{"compound": "NbCuNi₆", "space_group": "Cmmm", "system": "-3% biaxial strain in the (001) plane", "method": "r²SCAN+SOC", "density of electronic states g(E) within roughly 0.2 eV on either side of the Fermi level [states/eV per atom]": 0.931, "energy relative to the unstrained structure [meV/atom]": 22.83, "average in-plane stress (σ_xx + σ_yy)/2 (tensile > 0) [GPa]": -10.88}
{"compound": "ordered Sc₀.₂₅Al₀.₇₅N", "space_group": "Amm2", "system": "-2.4% uniaxial strain along [010]", "method": "DFT-r2SCAN", "calculated energy gap [eV]": 3.3}
{"compound": "PtCoO₂ delafossite", "method": "vdW-DF2", "minimum optical phonon frequency ω_min at the Γ point (imaginary modes negative) [cm-1]": 148.5}
{"compound": "InAl₃AsBi₃", "space_group": "R3m", "method": "rMS-RPBEl", "remark": "doubtful: it includes the strain energy of another functional's geometry", "formation energy [eV atom⁻¹]": 0.0}